First-principles data

amorphous phase of In-Ga-Zn-O with 1:1:2 cation stoichiometry, O atom (bonded to 1 In, 1 Ga and 2 Zn at 1.85 to 2.23 Å), undefected host, quenched structure no. 7 by r2SCAN with semicore states (remark: such values missed their lab check; a learned potential made the glass) → ¹⁷O NMR quadrupolar coupling parameter C_Q -3.15 MHz
amorphous In-Zn oxide (In:Zn = 1:1), O atom (bonded to 3 In and 1 Zn; 3.89 Å from the defect) at interstitial H (charge -1; as H on metal; nearest metals In at 1.8 Å, In at 1.9 Å, Zn at 2.9 Å, Zn at 3.0 Å and Zn at 3.2 Å) by HSE06 on r2SCAN geometries (remark: such values missed their lab check; a learned potential made the glass; usually not the lowest form at this charge) → ¹⁷O NMR quadrupolar coupling parameter C_Q 2.70 MHz
amorphous phase of In-Ga-Zn-O with 2:3:1 cation stoichiometry, O atom (bonded to 2 In and 1 Ga; 3.45 Å from the defect) at interstitial H (charge +1; as a hydroxyl; nearest metals Zn at 2.5 Å, Ga at 2.6 Å, In at 2.6 Å, In at 2.7 Å and In at 2.7 Å) by LAK on r2SCAN geometries (remark: such values missed their lab check; a learned potential made the glass) → ¹⁷O NMR quadrupolar coupling parameter C_Q 4.83 MHz
non-crystalline In-Ga oxide of metal composition In:Ga = 3:1, O atom (bonded to 3 In and 1 Ga; 3.52 Å from the defect) at an O vacancy (charge +2; the missing O was bonded to 3 In; nearest metals In at 2.4 Å, In at 2.6 Å, In at 2.8 Å, In at 2.8 Å and Ga at 2.9 Å) by r2SCAN (remark: such values missed their lab check; a learned potential made the glass) → ¹⁷O NMR quadrupolar coupling parameter C_Q 2.35 MHz, electric field gradient asymmetry parameter 0.57
amorphous phase of In-Ga-Zn-O with 3:2:1 cation stoichiometry, O atom (bonded to 2 In, 1 Ga and 1 Zn; to 3 In and 1 Ga without the defect; 2.39 Å from the defect) at interstitial H (charge -1; as H on metal; nearest metals In at 1.9 Å, In at 2.2 Å, In at 2.7 Å, In at 2.8 Å and Ga at 2.9 Å) by HSE06 on r2SCAN geometries (remark: such values missed their lab check; a learned potential made the glass; usually not the lowest form at this charge) → ¹⁷O NMR quadrupolar coupling parameter C_Q 3.56 MHz
amorphous phase of In-Ga-Zn-O with 1:3:6 cation stoichiometry, O atom (bonded to 2 Ga and 2 Zn; 3.25 Å from the defect) at an O vacancy (charge +2; the missing O was bonded to 4 Zn; nearest metals Zn at 2.1 Å, Zn at 2.6 Å, Zn at 2.8 Å, Zn at 2.9 Å and Ga at 3.5 Å) by HSE06 on r2SCAN geometries (remark: such values missed their lab check; a learned potential made the glass) → ¹⁷O NMR quadrupolar coupling parameter C_Q 3.32 MHz
non-crystalline In-Zn oxide of metal composition In:Zn = 5:1, O atom (bonded to 3 In and 1 Zn; 2.95 Å from the defect) at an O vacancy holding two H (charge 0; as two H on metals; the missing O was bonded to 2 In and 1 Zn; nearest metals Zn at 2.0 Å, In at 2.2 Å, In at 2.5 Å, Zn at 2.7 Å and In at 3.5 Å) by LAK on r2SCAN geometries (remark: such values missed their lab check; a learned potential made the glass; includes a lasting rearrangement of the glass) → ¹⁷O NMR quadrupolar coupling parameter C_Q -3.04 MHz
non-crystalline Ga-Zn oxide of metal composition Ga:Zn = 2:1, O atom (bonded to 2 Ga and 1 Zn; 3.82 Å from the defect) at an O vacancy holding two H (charge +2; as one H on metal and a hydroxyl; the missing O was bonded to 2 Ga and 1 Zn; nearest metals Ga at 1.7 Å, Zn at 2.0 Å, Ga at 2.5 Å, Zn at 2.9 Å and Ga at 3.1 Å) by LAK on r2SCAN geometries (remark: such values missed their lab check; a learned potential made the glass; includes a lasting rearrangement of the glass) → ¹⁷O NMR quadrupolar coupling parameter C_Q 3.24 MHz
non-crystalline In-Ga oxide of metal composition In:Ga = 1:2, O atom (bonded to 1 In and 2 Ga at 1.84 to 2.14 Å), undefected host, quenched structure no. 4 by LAK on r2SCAN geometries (remark: such values missed their lab check; a learned potential made the glass) → ¹⁷O NMR quadrupolar coupling parameter C_Q 4.94 MHz
non-crystalline In-Zn oxide of metal composition In:Zn = 1:2, O atom (bonded to 1 In and 3 Zn; 2.95 Å from the defect) at interstitial H (charge +1; as a hydroxyl; nearest metals Zn at 2.5 Å, Zn at 2.5 Å, Zn at 2.7 Å, Zn at 2.7 Å and In at 2.8 Å) by r2SCAN (remark: such values missed their lab check; a learned potential made the glass; the sign means little, as η is near 1) → ¹⁷O NMR quadrupolar coupling parameter C_Q 1.31 MHz, electric field gradient asymmetry parameter 0.93
amorphous Ga-Zn oxide (Ga:Zn = 1:5), O atom (bonded to 4 Zn; 2.90 Å from the defect) at an O vacancy holding one H (charge +1; as H on metal; the missing O was bonded to 2 Ga and 1 Zn; nearest metals Ga at 1.7 Å, Zn at 2.0 Å, Ga at 2.9 Å, Zn at 3.1 Å and Ga at 3.4 Å) by HSE06 on r2SCAN geometries (remark: such values missed their lab check; a learned potential made the glass) → ¹⁷O NMR quadrupolar coupling parameter C_Q 2.57 MHz
amorphous phase of In-Ga-Zn-O with 1:2:1 cation stoichiometry, O atom (bonded to 1 In, 2 Ga and 1 Zn; 3.70 Å from the defect) at an O vacancy holding one H (charge +1; as H on metal; the missing O was bonded to 2 Ga and 1 Zn; nearest metals Ga at 1.6 Å, Zn at 2.6 Å, Ga at 2.7 Å, Ga at 2.9 Å and Ga at 3.1 Å) by r2SCAN (remark: such values missed their lab check; a learned potential made the glass) → ¹⁷O NMR quadrupolar coupling parameter C_Q 1.15 MHz, electric field gradient asymmetry parameter 0.50
amorphous In-Ga-Zn oxide (In:Ga:Zn = 3:1:1), O atom (bonded to 2 In, 1 Ga and 1 Zn; 3.98 Å from the defect) at interstitial H (charge +1; as a hydroxyl; nearest metals Ga at 2.4 Å, In at 2.6 Å, Ga at 2.6 Å, In at 2.9 Å and In at 2.9 Å) by LAK on r2SCAN geometries (remark: such values missed their lab check; a learned potential made the glass) → ¹⁷O NMR quadrupolar coupling parameter C_Q -2.13 MHz
non-crystalline In-Zn oxide of metal composition In:Zn = 2:1, O atom (bonded to 3 In; 3.97 Å from the defect) at an O vacancy holding one H (charge +1; as H on metal; the missing O was bonded to 3 In; nearest metals In at 1.7 Å, In at 2.0 Å, In at 3.3 Å, Zn at 3.5 Å and In at 3.6 Å) by HSE06 on r2SCAN geometries (remark: such values missed their lab check; a learned potential made the glass; includes a lasting rearrangement of the glass) → ¹⁷O NMR quadrupolar coupling parameter C_Q 5.38 MHz
InGaZnO4 (amorphous), O atom (bonded to 3 Ga; 3.97 Å from the defect) at an O vacancy (charge +2; the missing O was bonded to 1 In and 2 Zn; nearest metals Zn at 2.0 Å, In at 2.2 Å, Zn at 2.4 Å, Ga at 2.7 Å and Ga at 2.7 Å) by r2SCAN (remark: such values missed their lab check; a learned potential made the glass) → ¹⁷O NMR quadrupolar coupling parameter C_Q 4.98 MHz, electric field gradient asymmetry parameter 0.46
amorphous Ga-Zn oxide (Ga:Zn = 5:1), O atom (bonded to 3 Ga and 1 Zn; 2.40 Å from the defect) at an O vacancy (charge +2; the missing O was bonded to 2 Ga and 1 Zn; nearest metals Ga at 2.0 Å, Ga at 2.1 Å, Zn at 2.5 Å, Ga at 3.6 Å and Zn at 3.7 Å) by r2SCAN (remark: such values missed their lab check; a learned potential made the glass) → ¹⁷O NMR quadrupolar coupling parameter C_Q -1.67 MHz, electric field gradient asymmetry parameter 0.29
amorphous In-Ga-Zn oxide (In:Ga:Zn = 2:1:3), O atom (of a hydroxyl; neighbours In at 2.16 Å (which has 6 O), Zn at 2.21 Å (5 O), In at 2.27 Å (6 O); H at 0.993 Å; 0.99 Å from the defect) at interstitial H (charge -1; as a hydroxyl; nearest metals Zn at 2.4 Å, Ga at 2.4 Å, In at 2.6 Å, In at 2.8 Å and Zn at 3.0 Å) by HSE06 on r2SCAN geometries (remark: such values missed their lab check; a learned potential made the glass; metals trap two of the electrons, and in HSE06 such forms are almost never as stable as charge +1; the sign means little, as η is near 1) → ¹⁷O NMR quadrupolar coupling parameter C_Q -4.57 MHz, electric field gradient asymmetry parameter 0.92
amorphous phase of In-Ga-Zn-O with 4:1:1 cation stoichiometry, O atom (bonded to 4 In; 3.94 Å from the defect) at an O vacancy holding one H (charge +1; as H on metal; the missing O was bonded to 3 In; nearest metals In at 2.1 Å, In at 2.3 Å, In at 2.5 Å, In at 3.1 Å and In at 3.2 Å) by r2SCAN (remark: such values missed their lab check; a learned potential made the glass) → ¹⁷O NMR quadrupolar coupling parameter C_Q -2.14 MHz, electric field gradient asymmetry parameter 0.17
amorphous phase of In-Ga-Zn-O with 1:3:2 cation stoichiometry, O atom (bonded to 2 In and 1 Ga at 1.80 to 2.13 Å), undefected host, quenched structure no. 6 by LAK on r2SCAN geometries (remark: such values missed their lab check; a learned potential made the glass) → ¹⁷O NMR quadrupolar coupling parameter C_Q 3.80 MHz
amorphous In-Ga-Zn oxide (In:Ga:Zn = 1:4:1), O atom (bonded to 2 Ga and 1 Zn at 1.81 to 2.05 Å), defect-free, quenched sample 8 by LAK on r2SCAN geometries (remark: such values missed their lab check; a learned potential made the glass) → ¹⁷O NMR quadrupolar coupling parameter C_Q 4.70 MHz
non-crystalline In-Zn oxide of metal composition In:Zn = 1:5, O atom (bonded to 1 In and 3 Zn; 3.69 Å from the defect) at two interstitial H from a split H2 (charge 0; as one H on metal and a hydroxyl; the metals nearest to either H are Zn at 1.6 Å, Zn at 2.4 Å, Zn at 2.5 Å, In at 2.6 Å and In at 2.7 Å) by r2SCAN (remark: such values missed their lab check; a learned potential made the glass; includes a lasting rearrangement of the glass) → ¹⁷O NMR quadrupolar coupling parameter C_Q 4.16 MHz, electric field gradient asymmetry parameter 0.58
amorphous In-Ga oxide (In:Ga = 2:1), O atom (bonded to 2 In and 1 Ga at 1.82 to 2.35 Å), defect-free, quenched sample 8 by LAK on r2SCAN geometries (remark: such values missed their lab check; a learned potential made the glass) → ¹⁷O NMR quadrupolar coupling parameter C_Q -3.54 MHz
amorphous phase of In-Ga-Zn-O with 5:1:6 cation stoichiometry, O atom (bonded to 1 In and 3 Zn; 3.66 Å from the defect) at interstitial H (charge -1; as a hydroxyl; nearest metals Zn at 2.6 Å, In at 2.7 Å, Ga at 2.8 Å, Zn at 2.8 Å and In at 2.8 Å) by r2SCAN (remark: such values missed their lab check; a learned potential made the glass; it may ionize in a larger cell; metals trap two of the electrons, and in HSE06 such forms are almost never as stable as charge +1) → ¹⁷O NMR quadrupolar coupling parameter C_Q 3.57 MHz, electric field gradient asymmetry parameter 0.25
non-crystalline In-Ga oxide of metal composition In:Ga = 1:5, O atom (bonded to 3 Ga at 1.88 to 1.90 Å), undefected host, quenched structure no. 6 by r2SCAN with semicore states (remark: such values missed their lab check; a learned potential made the glass) → ¹⁷O NMR quadrupolar coupling parameter C_Q 5.94 MHz
non-crystalline Ga-Zn oxide of metal composition Ga:Zn = 1:1, O atom (of a hydroxyl; neighbours Ga at 1.88 Å (which has 4 O), Zn at 1.94 Å (4 O); H at 0.981 Å; 0.98 Å from the defect) at interstitial H (charge +1; as a hydroxyl; nearest metals Zn at 2.3 Å, Zn at 2.3 Å, Ga at 2.4 Å, Zn at 2.5 Å and Ga at 3.0 Å) by r2SCAN (remark: such values missed their lab check; a learned potential made the glass) → ¹⁷O NMR quadrupolar coupling parameter C_Q 6.41 MHz, electric field gradient asymmetry parameter 0.75
non-crystalline In-Ga oxide of metal composition In:Ga = 1:1, O atom (bonded to 2 In and 1 Ga; 3.19 Å from the defect) at an O vacancy (charge 0; the missing O was bonded to 3 In and 1 Ga; nearest metals In at 1.7 Å, In at 2.0 Å, In at 2.4 Å, Ga at 2.4 Å and Ga at 3.4 Å) by LAK on r2SCAN geometries (remark: such values missed their lab check; a learned potential made the glass) → ¹⁷O NMR quadrupolar coupling parameter C_Q 3.69 MHz
amorphous phase of In-Ga-Zn-O with 2:1:1 cation stoichiometry, O atom (bonded to 2 In and 1 Ga; to 3 In and 1 Ga without the defect; 2.68 Å from the defect) at an O vacancy holding two H (charge +2; as one H on metal and a hydroxyl; the missing O was bonded to 1 In, 2 Ga and 1 Zn; nearest metals Ga at 1.7 Å, Zn at 2.0 Å, In at 2.2 Å, Ga at 2.9 Å and In at 3.8 Å) by HSE06 on r2SCAN geometries (remark: such values missed their lab check; a learned potential made the glass) → ¹⁷O NMR quadrupolar coupling parameter C_Q 4.77 MHz